First-principles data

monoclinic Hg(NO3)(OH) in P21/c, free carriers (electrons); r2SCAN+SOC; maximum PF/τ at 300 K: 3.5 ×10¹⁰ W/(m K² s); maximum PF/τ at 600 K: 9.5 ×10¹⁰ W/(m K² s); maximum PF/τ at 900 K: 17 ×10¹⁰ W/(m K² s)
titanite-type CaAlSiO4F, free carriers (electrons); HSE06+SOC; maximum PF/τ at 300 K: 2.9 ×10¹⁰ W/(m K² s); maximum PF/τ at 600 K: 8.0 ×10¹⁰ W/(m K² s); maximum PF/τ at 900 K: 14 ×10¹⁰ W/(m K² s)